Computed values

- macedonite (lead titanate), Hᵢ defect: DD-RSH-CAM (remark: a lower state may be missing; this method missed its lab check) max. stable charge state q 1 e, lower limit of the stable charge states -1 e
- tausonite (strontium titanate), Znᵢ defect: r2SCAN with HSE06 band edges (remark: a further charge may be stable; a lower state may be missing) max. stable charge state q 2 e, lower limit of the stable charge states 0.00 e